Q: What does r2SCAN+rVV10 give for the (110) surface of TiNbN2 [P4/mmm]?
A: The γ_surf is 1.63 J/m2.

Task: estimate the r2SCAN+rVV10 result for AuCd-type MoPt.
Answer: total magnetic moment per atom 0.00 Bohr magnetons per atom